Calculated properties

At the r²SCAN ΔSCF on r²SCAN+rVV10 geometries level, a surface Al atom (bonded to F and 4 O, and to N of the adsorbate; 1.7 Å below the adsorbate-free surface's top heavy atom) beside intact adsorbed SiMe2(NMe2)2 on F/a-Al2O3 at 7.2 F atoms nm⁻² (areal coverage of 0.90 per square nanometer) (remark: its lab check passed, but had no case like this; one small patch, and a learned potential made the glass; the surface is metastable, as it has a lower form; its calibration, in a metal, may not carry over) shows a core-level Al 2p3/2 binding energy (from the vacuum level of the adsorbate-free surface, calibrated to one measured line) of 81.77 eV. At the HSE06 ΔSCF on r²SCAN+rVV10 geometries level, a surface Al atom (bonded to F and 3 N; 1.7 Å below the adsorbate-free surface's top heavy atom) beside intact adsorbed BCl3 on partially F-terminated AlN(0001) (three F to every four top Al atoms) (areal coverage of 1.00 per square nanometer) (remark: its lab check passed, but had no case like this; the slab has an unscreened polarization field; the slab's own field lowers the top's lines by roughly 0.55 eV against the substrate's; its calibration, in a metal, may not carry over; a bond of the surface opens) shows a core-level Al 2p3/2 binding energy (from the vacuum level of the adsorbate-free surface, calibrated to one measured line) of 79.73 eV.